formula	space group	system	functional	remark	highest zone-center phonon frequency [cm-1]
MgAgAlSe3	Cm	-	PET-OMat-S+D3(BJ) (machine-learned potential)	without LO-TO splitting	392
SrCa2N2	P-3m1	-	WC	without LO-TO splitting	401
UReB3	P6_3/mmc	+3.6% biaxial strain in the (0001) plane	GGA-PBEsol	without LO-TO splitting	858
C28H20N2O4	C2/c	-	rVV10	without LO-TO splitting	3185
BeMg3Se2Te2	Pmm2	-	GGA-PBEsol	without LO-TO splitting	454
ordered HgS0.4Te0.6	I-4m2	-	PET-OMat-S (machine-learned potential)	without LO-TO splitting	210
Y3PtAg2	P4/mmm	-	MACE-MPA-0 (machine-learned potential)	without LO-TO splitting	146
ordered Hf0.5Zr0.5VCN	C2/m	-	SevenNet-0 (machine-learned potential)	without LO-TO splitting	603
LaPdZn2Si	Imm2	-	PET-OMAD-S (machine-learned potential)	doubtful: it relaxed to a cell whose proportions differ from the given one's by over 8%; without LO-TO splitting	300
Ag2CuSn	Fm-3m	-	GGA-PBEsol	without LO-TO splitting	147
CoNiSn6	R-3	-	SevenNet-0 (machine-learned potential)	without LO-TO splitting	194
PuB12	Fm-3m	-	PET-OMat-S (machine-learned potential)	without LO-TO splitting	1032
Sr5Ag	P4/mmm	-	DFT-LDA	without LO-TO splitting	132
RbCaSbCl6	P312	-	GGA-PBEsol	without LO-TO splitting	256
K2GeI4	I4/mmm	-	GGA-PBEsol	without LO-TO splitting	106
ordered Mg1.5Zn0.25Cd0.25PdSi	Cm	-	SevenNet-l3i5 (machine-learned potential)	without LO-TO splitting	332
C16H22Br6F2Sb2Sn	P-1	-	HSE06+D3(BJ)	without LO-TO splitting	3242
Ir3Ge	Pm-3m	-	HSE06 hybrid DFT	without LO-TO splitting	192
Ni12In3Sn	P4/mmm	-	SevenNet-l3i5 (machine-learned potential)	without LO-TO splitting	241
Rh2CoCuAl4	R-3m	-	GGA-PBEsol	without LO-TO splitting	339
Co3PtNi2	P2/m	-	GGA-PBEsol	without LO-TO splitting	289
CdPo	F-43m	-	optB88-vdW	without LO-TO splitting	115
MnFe3Te4	P-42m	-	SevenNet-0 (machine-learned potential)	without LO-TO splitting	188
ordered Mg0.25Cd0.75Te0.25Se0.75	Cm	-	PET-OMAD-S (machine-learned potential)	without LO-TO splitting	273
Rh4CuAl3	R-3m	-	PET-MAD-S 1.6 (machine-learned potential)	without LO-TO splitting	341
ordered Y3Sc0.5Al0.5N4	P2/m	-	MACE-MPA-0 (machine-learned potential)	without LO-TO splitting	587
MnRh5Cu2	I4/mmm	-	PET-OMat-S (machine-learned potential)	without LO-TO splitting	242
La2Pd2Cu	C2/m	-	GGA-PBEsol	without LO-TO splitting	196
Ti4Te3SeH4I4	R3m	-	rVV10	without LO-TO splitting	889
TiPo	P6_3/mmc	-	HSE06 hybrid DFT	without LO-TO splitting	232
RuCu3Al4	P4/mmm	-	GGA-PBEsol	without LO-TO splitting	342
Zr3Ni2Si3Ge	Cm	-	PET-OMat-S (machine-learned potential)	without LO-TO splitting	439